crystal; system; functional; remark; core-level Cu 2p3/2 binding energy (from the Fermi level, calibrated to one measured line) [eV]; core-level Cu 2p3/2 binding-energy shift (relative to the substrate's own line) [eV]; initial-state part of the Cu 2p3/2 shift (relative to the substrate's own line) [eV]; final-state (screening) part of the Cu 2p3/2 shift (relative to the substrate's own line) [eV]
clean Cu(111); "surface Cu atom (bonded to H and 9 Cu; level with the adsorbate-free surface's top heavy atom; one of 6 alike) beside the adsorbed product of the step SiH2* → SiH* + H* (earlier: SiH4 dissociates at its bond to H, then the fragment gives H to the face), areal coverage of 1.14 per square nanometer"; r2SCAN ΔSCF on r2SCAN+rVV10 geometries; "its lab check passed, but had no case like this; the product may have lower forms"; 932.67; -0.14; -0.17; 0.03